Calculated properties

HfTeH2 (R3m), (11-20) surface, 8.9 Å film
functional: LAK
remark: doubtful: it includes the strain energy of another functional's geometry
γ_surf: 0.45 J/m²

PdNiF6 (#148), (11-20) face, 4.9 Å thick
functional: r²SCAN
γ_surf: 0.75 J/m²

IrRh2Co4 (#12), (100) face, 12.7 Å thick
functional: DFT-LDA
remark: doubtful: it includes the strain energy of another functional's geometry
γ_surf: 3.17 J/m²

Zr6CuTe2 (#189), (10-10) face, 19.7 Å thick
functional: GGA-PBEsol
γ_surf: 1.47 J/m²

FeNi5 (#123), (110) face, 10.4 Å thick
functional: EAM (force field)
γ_surf: 1.82 J/m²

CoCu4Al5 (#12), (010) face, 4.0 Å thick
functional: HSE
remark: doubtful: it includes the strain energy of another functional's geometry
γ_surf: 1.27 J/m²

lead sulphide (PbS) (#194), (11-20) face, 12.2 Å thick
functional: GGA-PBEsol
γ_surf: 0.37 J/m²

CSi7 (C2/m), (100) surface, 7.5 Å film
functional: HSE
remark: doubtful: it includes the strain energy of another functional's geometry
γ_surf: -0.17 J/m²

RhIn2 (#225), (111) face, 3.6 Å thick
functional: HISS
remark: doubtful: it includes the strain energy of another functional's geometry
γ_surf: 0.96 J/m²

InGa2BAs4 (#8), (010) face, 7.8 Å thick
functional: DFT-LDA
remark: doubtful: it includes the strain energy of another functional's geometry
γ_surf: 0.64 J/m²

TaSnSe2 (#194), (11-20) face, 5.1 Å thick
functional: GGA-PBEsol
γ_surf: 0.98 J/m²

NiAgCu2 (#160), (11-20) face, 6.6 Å thick
functional: MACE-MPA-0 (machine-learned potential)
γ_surf: 1.19 J/m²